Computed values

clean Pt(111), reaction Hf(NMe2)4 → Hf(NMe2)3* + NMe2* (dissociative adsorption), A = 1.07 nm² per surface cell; r²SCAN+rVV10 (remark: crowded by its periodic images; its electronic state is in doubt; the saddle covers only a later part of the step); TS bond length of the Hf–N bond that is cleaved 3.07 angstrom; lower bound on ν_imag at the transition state 29 cm-1
clean Rh(111), reaction Hf(NMe2)4 → Hf(NMe2)3* + NMe2* (dissociative adsorption), A = 0.99 nm² per surface cell; r²SCAN+rVV10 (remark: crowded by its periodic images; r2SCAN+rVV10's magnetism here may be an artefact); TS bond length of the Hf–N bond that is cleaved 2.71 angstrom; lower bound on ν_imag at the transition state 60 cm-1
AlN(0001), with NH2 on three in four of the top Al atoms and NH3 on the rest, reaction N-H* + HfCl4 → N-HfCl3* + HCl, 1.00 nm² cell; r²SCAN+rVV10 (remark: the polar slab has an unscreened field); d_TS(Hf–N) of the bond formed in the reaction 2.30 angstrom; d_TS(N–H) of the bond cleaved in the reaction 1.54 angstrom; d_TS(Hf–Cl) of the bond cleaved in the reaction 3.63 angstrom; TS imaginary frequency (lower bound) 380 cm-1; ZPE correction to E_TS (reference: separated reactants) -0.09 eV
Ru(0001)-(2×2)-O surface (0.25 ML, hcp sites), reaction Hf(NMe2)4 → Hf(NMe2)3* + NMe2* (dissociative adsorption), A = 1.01 nm² per surface cell; r²SCAN+rVV10 (remark: crowded by its periodic images); TS bond length of the Hf–N bond that is cleaved 3.10 angstrom; lower bound on ν_imag at the transition state 60 cm-1
hydroxylated α-cristobalite SiO2(101) with 4.9 single silanols per nm², reaction O-HfI3* + NH3 → O-HfI2(NH2)* + HI (co-reactant's ligand exchange; following O-H* + HfI4 → O-HfI3* + HI; the grafted Hf is bonded to one O and one OH of the surface), A = 1.63 nm² per surface cell; r²SCAN+rVV10; d(Hf–N) at the TS (bond formed) 2.11 angstrom; d(H–O) at the TS (bond formed) 1.10 angstrom; d(H–I) at the TS (bond formed) 1.73 angstrom; TS bond length of the N–H bond that is cleaved 1.44 angstrom; TS bond length of the O–H bond that is cleaved 1.54 angstrom; TS bond length of the Hf–I bond that is cleaved 4.21 angstrom
clean Cu(111), reaction Hf(NEtMe)4 → Hf(NEtMe)3* + NEtMe* (Hf(NEtMe)4 = tetrakis(ethylmethylamido)hafnium), A = 1.48 nm² per cell; r²SCAN+rVV10; d_TS(Hf–N) of the bond cleaved in the reaction 2.99 angstrom; TS imaginary frequency (lower bound) 138 cm-1